First-principles data

According to PBEsol on HSE06 geometries, a complex of lanthanum incorporated on the zirconium sublattice and niobium incorporated on the zirconium sublattice in monoclinic ZrO2 (space group P2_1/c, No. 14) (charge +1, spin 1/2, about C1 symmetry, nucleus: Zr with 7 O at 2.01 to 2.50 Å, 2.21 Å from the atom with the most spin) (remark: a lower, rearranged state exists; the isotropic part lacks core polarization) has an axial hyperfine parameter b of ⁹¹Zr (defined by A∥ = a + 2b) of -1.30 MHz.